First-principles data

crystal	space group	method	largest local d moment surviving at long times in the paramagnet [Bohr magnetons]	largest instantaneous d-shell magnetic moment [Bohr magnetons]	m*/m_band
YCoGa5	P4/mmm, tetragonal	PBEsol+DMFT	0.070	1.368	1.107